DFT results

When B2 RuAl (Pm-3m) is calculated with rSCAN, the DOS near EF (about ±0.2 eV) is 0.747 states/eV per atom and the average Fermi velocity is 5.855 10⁵ m/s.